DFT results

Compound, Space group, System, Method, Mean distance to the nearest neighbour [Å], Mean distance from the Sn site to its 2 nearest neighbours [Å]
SnAl2C, R-3m, on the lattice of GaAl2C, r²SCAN, 2.163, 2.518